{"formula": "sodium aluminum oxide NaAlO2", "sg": "Pna21", "xc": "r2SCAN", "powder SHG coefficient [pm/V]": 0.23, "Miller δ [pm/V]": 0.068}